Crystal & Theory & Band offset VBM(film) − VBM(substrate) [eV] & Band offset CBM(film) − CBM(substrate) [eV] \\
\hline
AgCu$_{2}$PS$_{4}$ (010) (Pmn2$_{1}$)/YCuS$_{2}$ (100) (Pnma) interface & r2SCAN+rVV10 with HSE06 band edges & 0.241 & 0.0841 \\
Ba$_{2}$SnO$_{4}$ (001) (I4/mmm)/Si (110) (Fd$\bar{3}$m) interface, lattice match 2 & r2SCAN+rVV10 with HSE06 band edges & -3.55 & -0.241 \\
SrTiO$_{3}$ (110) (Pm$\bar{3}$m)/InGaP$_{2}$ (100) (P$\bar{4}$m2) [zincblende (110)] interface & r2SCAN+rVV10 with HSE06 band edges & -3.09 & -1.53 \\
SnSe$_{2}$ (0001) (P$\bar{3}$m1)/MoSe$_{2}$ (0001) (P6$_{3}$/mmc) interface & r2SCAN+rVV10 with HSE06 band edges & -0.862 & -0.995 \\